Computed values

Compound & Space group & System & Method & Result \\
\hline
NaIn$_{3}$P$_{2}$Te$_{2}$ & P-4m2, tetragonal & - & GAM & ΔE$_{f}$ -0.2 eV atom⁻¹ \\
ordered InP$_{0.2}$Sb$_{0.8}$ & R3m, rhombohedral & under biaxial strain of +3% in the (0001) plane, other dimensions fixed & MACE-MPA-0 (machine-learned potential) & lowest q = 0 optical phonon frequency ν$_{opt}$ (minus sign if imaginary) 27.07 1/cm \\